Within GGA-PBEsol, a random distribution of Ti on the Al sublattice of IrAl in Pm-3m (11.8 defects per 100 lattice sites, i.e. 24% of the Al sublattice) (remark: a cell changed shape, which a film might not allow) is found to have a shortest Ti–Ti distance of 2.92 Å, a minimum interatomic distance r_min for Ti-Al pairs of 2.85 Å, a minimum interatomic distance r_min for Ti-Ir pairs of 2.58 Å, a shortest Al–Al distance of 2.85 Å, a minimum interatomic distance r_min for Al-Ir pairs of 2.57 Å and a shortest Ir–Ir distance of 2.87 Å. Within HISS, Rh on Hf's site in HfZrO4 in Pc (net spin 2 μB at charge +1 and 1 μB at charge 0) (remark: the host also self-traps holes; such values missed their lab check) is found to have a vertical emission energy for radiative hole capture at charge state 0 of 0.30 eV and an E_abs for hole photoemission to the valence band from q = +1 (vertical) of 2.44 eV. the reaction Si2H6* → 2 SiH3* on Mo(321) precovered with 6.3 Br per nm² (1.11 nm² cell) was studied in harmonic transition-state theory on r²SCAN+rVV10//rev-vdW-DF2 (remark: the same calculation in rev-vdW-DF2 missed its lab check on clean surfaces' barriers; the barrier may be far too high, as the path may not begin at the reactant's lowest pose; the layer rearranges into a higher form than its reference, and a lower one may exist; only an estimate, as no saddle converged), where its base-10 logarithm of the reaction probability per incident gas molecule at 300 °C, if not blocked by the layer equals -0.6. Within HSE06 on r²SCAN geometries, an O atom (bonded to 2 In and 1 Ga; to 3 In and 1 Ga without the defect; 3.31 Å from the defect) at an O vacancy holding two H (charge +2; as one H on metal and a hydroxyl; the missing O was bonded to 1 In and 2 Ga; nearest metals Ga at 1.8 Å, Ga at 2.0 Å, In at 2.6 Å, In at 3.3 Å and In at 3.3 Å) in amorphous indium-gallium oxide (2:1 In:Ga) (remark: such values missed their lab check; a learned potential made the glass; includes a lasting rearrangement of the glass) is found to have a C_Q(¹⁷O) of -3.37 MHz. H2O2(ads) → OOH(ads) + H(ads) on Rh(111) at a PF3 precoverage of 3.0 nm⁻² (A = 1.01 nm²) was studied in RPBE//rev-vdW-DF2 (remark: only an estimate, as no saddle converged; the clean surface's value is doubtful; further bonds break past the saddle), where its change in transition-state energy from the clean surface, with both energies relative to the gas equals 0.07 eV. The band of the C-H stretch of CH3 bonded to N (the higher in wavenumber of 2 such; 2 modes per cell) at the reacting site before the step NMe2* → MeN=CH2* + H* (earlier: NMe2 is adsorbed alone) on bare (0001)-oriented Ru (simulation cell of 1.0 nm²) was studied in rev-vdW-DF2 (remark: such values missed their lab check in r2SCAN+rVV10), where its harmonic band position averaged over modes with intensities as weights equals 2899 cm-1. Within HSE06 on r²SCAN geometries, a single interstitial Ir atom in a-HfAl2O5 (charge -1, Fermi level at the gap centre, ⟨lowest-energy site⟩ averaged over the simulation cells) (remark: not checked against measurements; a learned potential made the glass; the glass settled further in some cells) is found to have a dissolution energy with respect to a free Ir atom of -2.12 eV. Within transition-state theory on r²SCAN+rVV10, the reaction La-O + CH3OH → La-OCH3 + H-O of one molecule with one La-O bond in amorphous La2Si2O7 network (breaking one 2.16 Å bond picked so that both TS and product lie low in energy, where the target La has 6 bonds to O and the outgoing O has 3 to La, the breaking one meeting the others at 127° and 138°) (remark: not checked against measurements; a learned potential made the glass; other bonds change too; the search is unsure in glasses with a metal; the attacked bond doesn't fully break; no tunnelling or back reaction) is found to have a base-10 logarithm of the per-bond reaction rate in s⁻¹ under equilibrium with the gas phase (p = 1 bar, T = 400 °C) of 6.2 and a base-10 logarithm of the per-bond reaction rate in s⁻¹ under equilibrium with the gas phase (p = 1 bar, T = 900 °C) of 5.4. The reaction Ge-Ge + H2S → Ge-SH + H-Ge of one molecule with one Ge-Ge bond in amorphous GeSe network (arithmetic mean across 3 typical bonds) was studied in r²SCAN+rVV10 (remark: barely checked against measurements; a learned potential made the glass; probably about 0.2 eV too low, to judge by coupled cluster on molecules; many such bonds gave no path; at some sites the attacked bond doesn't fully break; at some sites it includes the molecule's move from another atom, where it may react more easily), where its activation energy relative to the molecule's lowest-energy state next to the bond equals 0.71 eV. Within DD-r²SCAN, a pair made of a La-for-Hf substitution and Cu at an interstitial site in monoclinic HfO2 (net magnetization 1 μB (q = -1), 0 μB (q = -2)) (remark: one charge is never the lowest (negative U)) is found to have a generalised configuration coordinate offset ΔQ between the -1 and -2 charge states of 2.62 amu^½ Å and a maximum atomic displacement between charge states -1 and -2 of 0.17 Å. Ga on Mg's site next to a vacancy of Mg in MgO in Fm-3m (in its lowest form at each charge) was studied in DD-r²SCAN (remark: not checked against measurements), where its lowest eigenvalue of the elastic dipole tensor in charge state -1, with the Fermi level at the VBM (positive for lattice expansion) equals -0.7 eV, its intermediate principal value of the elastic dipole tensor (positive = expansive) for charge state -1, Fermi level at the VBM equals 0.9 eV and its largest principal elastic dipole component, q = -1, Fermi level referenced to and set at the VBM (positive sign for lattice dilation) equals 1.1 eV. dissociation of adsorbed O2 into 2 adsorbed O on Ir(111) precovered with 2.5 N,N'-dimethylacetamidinate per nm² (1.61 nm² cell, Me-amd: N,N'-dimethylacetamidinate) was studied in harmonic transition-state theory on RPBE//rev-vdW-DF2, where its log10 of the reverse rate coefficient in s⁻¹ per surface site at 300 °C, for unit coverages of the reacting species equals -2.5.